PBEsol gives a Zr(Al) center (6-fold site) in Al3 Pt2 (P-3m1) (1 in 18) a density of states within about 0.4 eV of the Fermi level of 0.231 states/eV per atom. r²SCAN gives WCoRh (Imm2) a density of states within about 0.4 eV of the Fermi level of 0.779 states/eV per atom, a spin polarisation near the Fermi level of -39.02 % and a largest spin moment on one atom of 1.611 μB. HSE12 gives an Ag(Cu) center in Cu2 Pd1 Sc8 (C2/m) (12.5% Ag) a density of states within about 0.4 eV of the Fermi level of 0.505 states/eV per atom. r²SCAN predicts that F5 Pd1 Tl2 (P4/mmm) has a density of states within about 0.4 eV of the Fermi level of 0.098 states/eV per atom. r²SCAN predicts that a neutral Pt(Ir) center in In3 Ir2 Mg3 Pt1 (P-62m) (27-atom cell) has a density of states within about 0.4 eV of the Fermi level of 0.396 states/eV per atom. PBEsol gives a Sb(Si) center in Cu6 La1 Si2 (P4/mmm) (25% Sb) a density of states within about 0.4 eV of the Fermi level of 0.365 states/eV per atom. HSE06 gives Al substituting for Co in La5Co2Te (Fmmm) (1 in 8) a density of states within about 0.4 eV of the Fermi level of 0.735 states/eV per atom. PBEsol predicts that a N(S) center (site 4 of 4) in Mn1 S4 Y2 (Cmc2_1) (1 in 16) (remark: not the ground state; doubtful: the moment doesn't fit the electron count, so bands are partly filled on this k-mesh) has a density of states within about 0.4 eV of the Fermi level of 0.260 states/eV per atom, a spin polarisation near the Fermi level of 82.72 %, a net spin moment of the cell of 18.8 μB and a largest spin moment on one atom of 4.114 μB. HSE06 gives a P(N) center in Ca3 N3 W1 (P6_3/m) (1 in 12) a density of states within about 0.4 eV of the Fermi level of 0.209 states/eV per atom. MS-PBEl predicts that Na substituting for Ba in Ba2Nb5O9 (P4/mmm) (1 in 4) has a density of states within about 0.4 eV of the Fermi level of 0.183 states/eV per atom. r²SCAN gives Ga substituting for Al (5-fold site) in Ca2Pt4Al3Si (P-4m2) (1 in 12) a density of states within about 0.4 eV of the Fermi level of 0.447 states/eV per atom. SCAN predicts that NbFe (Pm-3m) has a density of states within about 0.4 eV of the Fermi level of 0.818 states/eV per atom, a spin polarisation near the Fermi level of 39.30 % and a largest spin moment on one atom of 1.865 μB. BLYP predicts that a neutral Ir(Si) center in Ca2 Ir3 Si1 (R-3m) (24-atom cell) has a density of states within about 0.4 eV of the Fermi level of 0.639 states/eV per atom. r²SCAN gives a Li(Cu) center (site 1 of 3) in Co1 Cu5 Sn6 (R-3) (1 in 20) a density of states within about 0.4 eV of the Fermi level of 0.435 states/eV per atom. N12 gives Ag1 Cu4 Ti3 (Pmm2) a density of states within about 0.4 eV of the Fermi level of 0.887 states/eV per atom. r2SCAN+rVV10+SOC predicts that Ba3Sr3Ca (P63/m) has a density of states within about 0.4 eV of the Fermi level of 1.476 states/eV per atom. PBEsol gives a neutral Cu vacancy in CaMg6Cu6 (P6/mmm) (39-atom cell) a density of states within about 0.4 eV of the Fermi level of 0.415 states/eV per atom. r²SCAN predicts that Cu9 Ge1 Zn2 (P4/mmm) has a density of states within about 0.4 eV of the Fermi level of 0.278 states/eV per atom. optB88-vdW gives a Sc(Hf) center in As1 Hf1 P1 (P4/nmm) (1 in 8) a density of states within about 0.4 eV of the Fermi level of 0.328 states/eV per atom. PBEsol predicts that Hf4Cr3C2N5 (R3m) has a density of states within about 0.4 eV of the Fermi level of 0.408 states/eV per atom, a spin polarisation near the Fermi level of 24.91 % and a largest spin moment on one atom of 1.892 μB. HSE12 gives Rh1 Ti2 (Cmcm) a density of states within about 0.4 eV of the Fermi level of 0.489 states/eV per atom. PBEsol gives an In(Al) center in Al1 Co2 Si2 (P-3m1) (1 in 9) a density of states within about 0.4 eV of the Fermi level of 0.343 states/eV per atom. HISS predicts that a neutral H(i) center in C3 V4 (Cmmm) (28-atom cell) has a density of states within about 0.4 eV of the Fermi level of 0.391 states/eV per atom. AM05 gives Cr1 Hf1 N4 V1 Zr1 (Pmm2) a density of states within about 0.4 eV of the Fermi level of 0.489 states/eV per atom, a spin polarisation near the Fermi level of 23.75 % and a largest spin moment on one atom of 2.508 μB.